DFT results

crystal	space group	functional	result
BaAgVS₄	P2₁/m	r2SCAN+rVV10	density-of-states mass of conduction electrons 1.7 m0; conduction band effective density of states N_c at 300 K 5.8e+19 cm⁻³; splitting between the lowest and second-lowest conduction bands 0.08 eV; hole mass 1.4 m0; valence-band density-of-states effective mass 2.4 m0; valence band effective density of states N_v at 300 K 9.2e+19 cm⁻³
Ra₂CaCu₂HgO₆	P4/mmm	r2SCAN meta-GGA	density-of-states mass of conduction electrons 2.1 m0; conduction band effective density of states N_c at 300 K 7.7e+19 cm⁻³; separation between the lowest conduction band and the next one of the same spin 0.00 eV; hole mass 0.48 m0; valence-band density-of-states effective mass 2.7 m0; valence band effective density of states N_v at 300 K 1.1e+20 cm⁻³